Task: estimate the r2SCAN meta-GGA result for Fe(OH)3 (R3c).
Answer: net magnetization 0.00 μ_B/atom

Task: estimate the r2SCAN+rVV10 result for yttrium thorium telluride (Y<sub>4</sub>Th<sub>3</sub>Te<sub>12</sub>) (C2/m).
Answer: net magnetization 0.00 μ_B/atom

Task: estimate the DFT (PBEsol) result for magnesium rhenium silicide (MgRe<sub>4</sub>Si<sub>2</sub>) (P4<sub>2</sub>/mnm).
Answer: net magnetization 0.00 μ_B/atom

Q: What does r2SCAN meta-GGA give for sodium ruthenium oxide (NaRuO<sub>3</sub>) (Fd-3m)?
A: The net magnetization is 0.00 μ_B/atom.

Q: What does r2SCAN meta-GGA give for orthorhombic GePO2F5 (I212121, #24)?
A: The net magnetization is 0.00 μ_B/atom.

Task: estimate the r2SCAN+rVV10 result for TlTiNbO5 (P21/m).
Answer: net magnetization 0.00 μ_B/atom

Q: What does r2SCAN meta-GGA give for potassium hexafluoroprotactinate(V) (P-31c)?
A: The net magnetization is 0.00 μ_B/atom.

Q: What does DFT (PBE) give for GdHO (Pnma)?
A: The net magnetization is 0.00 μ_B/atom.